Simulation summary

Crystal, Space group, Method, Result
TeSe₂, P-3m1, rev-vdW-DF2, formation energy 0.0 eV per atom
Al₇Sb₃Te₇, R3, HSE06 hybrid DFT, calculated band gap 2.4 eV